NiPt2PbSb2 [P63/mmc] by r²SCAN → modulus of rigidity (G) 38 GPa, elastic modulus (E) 103 GPa
MnFe3Ge4 [R3], (01-12) surface, slab: large by RPBE → RPBE-calculated hydrogen adsorption energy ΔE_H* -0.13 eV, RPBE-calculated sulfur adsorption energy ΔE_S* -0.96 eV, difference in energy of adsorption (H minus S) at the GGA-RPBE level 0.83 eV
RbCaAl₃Si₅O₁₆ [P1̄] by r2SCAN+rVV10 → bulk modulus K 67 GPa
scandium aluminum carbide ScAl₃C₃ [P6₃/mmc] by HSE06 → theoretical energy gap 0.75 eV
full-Heusler LiPd₂Si, (110) face by r²SCAN → surface formation energy 1.03 J m-2
half-Heusler YAuSn [F-43m], (110) surface by r²SCAN → surface formation energy 1.36 J m-2
indium tin sulfide InSn₂S₄ [Cmmm] by r²SCAN → E_f -0.53 eV/atom
LiAgAlBS₄ [I4̄] by r²SCAN → modulus of rigidity (G) 30 GPa, elastic modulus (E) 80 GPa